With HSE06 hybrid DFT, we obtain for Fe3GaSi2 [P6/mmm] a net magnetization of 1.02 μ_B/atom.
Calculations on the (100) NiCs2Br5 surface [I4mm] (7.5 Å thick film) with r2SCAN meta-GGA yield a net magnetization of 0.12 μ_B/atom.